{"formula": "non-crystalline TeO2", "case": "reaction Te-O + NH3 → Te-NH2 + H-O of one molecule with one Te-O bond, attack on Te bonded to 4 O, cleaving one 2.12 Å bond to O that bridges 2 Te at 141°, site chosen for low product energy", "xc": "r2SCAN+rVV10", "remark": "a learned potential made the glass; other bonds change too", "zero-point correction to the energy of the molecule beside the bond before it reacts (relative to the free gas and the empty glass) [eV]": 0.16, "zero-point correction to the reaction energy (from the free gas and the empty glass) [eV]": 0.11}
{"formula": "Si28B6P4O75 model of BPSG with three B and two P for every 14 Si", "case": "reaction P-O + HBr → P-Br + H-O of one molecule with one P-O bond, reaction at P in 4-fold O coordination, cleaving a representative 1.58 Å bond to O that links 1 B and 1 P at an angle of 140°", "xc": "r2SCAN+rVV10", "remark": "the glass is a bond-switching model", "zero-point correction to the energy of the molecule beside the bond before it reacts (relative to the free gas and the empty glass) [eV]": 0.03}